Computed values

OFR2 predicts that Ti4Ag7Au in I4mm (remark: doubtful: it includes the strain energy of another functional's geometry) has a mixing enthalpy with respect to P4/nmm TiAg2 and P4/nmm TiAu2 of 15.55 meV per atom.